DFT results

Crystal & System & Theory & Remark & Core-level Hf 4f7/2 binding-energy shift (relative to the substrate's own line) [eV] \\
\hline
fluorinated monoclinic HfO2(-111), with 18.3 F per nm² & surface Hf atom (bonded to 3 O and 4 F, and to S of the adsorbate; 2.1 Å below the adsorbate-free surface's top heavy atom) beside intact adsorbed MeSH, coverage 0.76 per nm² & PBEsol ΔSCF on r²SCAN+rVV10 geometries & its lab check passed, but had no case like this; the surface is metastable, as it has a lower form; a bond of the surface opens; less sure for a transition metal in a compound & 0.84 \\